Calculated properties

Crystal, Symmetry, System, Functional, Result
Hf₂GaN, P6₃/mmc, -, PET-OMat-S (machine-learned potential), bulk modulus K 154 GPa
LiLu₂RuO₆, P2₁/c, under uniaxial strain of -1.6% in the [010] direction, DFT-HSE06, unit cell dimension a 5.212 angstrom; cell length b 5.481 angstrom; c 9.142 angstrom; density 8.408 g/cc; ⟨d_NN⟩ 1.994 angstrom; distance from lutetium to the closest atom in its first coordination shell 2.182 angstrom
BaMgPtGe₂, I4̄m2, -, DFT-PBEsol, in-plane ρλ product 17.94 10⁻¹⁶ Ω m²; out-of-plane (c-axis) ρλ product 21.48 10⁻¹⁶ Ω m²; Poisson's ratio (Hill) 0.261; v_L (polycrystal) 4.014 km s⁻¹; transverse sound velocity v_t of the polycrystalline aggregate 2.283 km s⁻¹; Debye temperature derived from elastic moduli 271.6 K
CsAcOSe, R3m, -, DFT-PBEsol, atomic volume 29.5 Å3/atom